MACE-MPA-0 (machine-learned potential) run on Ir3Rh (I4/mmm), (100) surface, 7.6 Å film finished: surface energy = 2.71 J/m²
r2SCAN run on Zn₃WZr₄ (P4/mmm) finished: lattice constant a = 3.368 Å, lattice constant c = 13.12 Å, density = 8.311 g/cm³, mean distance to the nearest neighbour = 2.879 Å, shortest distance between two atoms = 2.864 Å
r2SCAN run on SrCaAg2As2 (P-3m1), (11-20) surface, 6.7 Å film finished: calculated smallest direct gap = 0.206 eV
SevenNet-l3i5 (machine-learned potential) run on VMo₂O₆ (P4₂/mnm) (remark: doubtful: it relaxed to a cell whose proportions differ from the given one's by over 8%; without LO-TO splitting) finished: highest zone-center phonon frequency = 649 cm⁻¹
optB88-vdW run on ScSrP, film, in (100) orientation,, slab thickness of about 10 Å, indexed in the ordered cell, Sc atoms nearest the surface replaced with Zr finished: density of states within about 0.2 eV of the Fermi level = 1.041 states/eV per atom
r2SCAN run on CrCl₃, atomically thin sheet finished: net magnetic moment = 0.75 μB per atom
MACE-MPA-0 (machine-learned potential) run on CoIr₇ (Fm-3m), Pd-for-Co substitution, 1 in every 4 substituted finished: substitution energy = 0.38 eV
r²SCAN+rVV10 run on PdMgSrGe₂(100) surface (I-4m2), 6.4 Å thick layer finished: work function = 3.75 eV
PET-MAD-S 1.6 (machine-learned potential) run on Pt₂Ta (I4/mmm) finished: lowest optical phonon at the zone centre (negative if imaginary) = 113.0 cm⁻¹
r2SCAN run on Ga₄InAsSb₄(11-20) surface (R3m), 6.5 Å thick layer finished: mean distance to the nearest neighbour = 2.609 Å, distance between the film's outermost nuclei = 5.244 Å, shortest distance between two atoms = 2.421 Å
r2SCAN run on Cu₃NiLa₃ (C2/m) finished: volume = 22.7 Å³ per atom
WC run on SrYZn2Ga2 (C2/m), La substituting for Sr, 1 in 4 (remark: doubtful: it includes the strain energy of another functional's geometry) finished: substitution energy = -0.07 eV